DFT results

H₂SO₄ [C2/c, monoclinic] was studied in diffusion Monte Carlo on cohesion (with LDA's fixed nodes, against r2SCAN+rVV10), where its ΔE_coh (DMC − DFT) equals -0.11 eV atom⁻¹.

Within diffusion Monte Carlo on cohesion (with LDA's fixed nodes, against r2SCAN+rVV10), 3R-ZrCl₂ [R3m, rhombohedral] is found to have a ΔE_coh (DMC − DFT) of -0.08 eV atom⁻¹.